DFT results

formula; symmetry; system; functional; result
fluorite-type PtSn2; Fm-3m; -; OFR2; "density of states within about 0.2 eV of the Fermi level 0.337 states/eV per atom; mean Fermi velocity 8.864 10⁵ m/s"
Mo3C; Immm; -; r2SCAN+rVV10; "density of states within about 0.2 eV of the Fermi level 0.673 states/eV per atom; mean Fermi velocity 4.591 10⁵ m/s"
TaTiC; Cm; at the lattice parameters of TaVC; r²SCAN; density of states within about 0.2 eV of the Fermi level 0.643 states/eV per atom
1T-NbSe2; P-3m1; -; LDA+SOC; "density of states within about 0.2 eV of the Fermi level 0.642 states/eV per atom; mean Fermi velocity 4.275 10⁵ m/s"
NbF4; I4/mmm; +1% uniaxial strain along [100]; HSE06; density of states within about 0.2 eV of the Fermi level 0.259 states/eV per atom
AgIr2Sn2; P-3m1; -; vdW-DF-cx; density of states within about 0.2 eV of the Fermi level 0.492 states/eV per atom
Hf2Ti2Al3; P6/mmm; -; SCAN; density of states within about 0.2 eV of the Fermi level 0.480 states/eV per atom
MoNi; Pmma; on the lattice of MoRh; GGA-PBEsol; density of states within about 0.2 eV of the Fermi level 1.038 states/eV per atom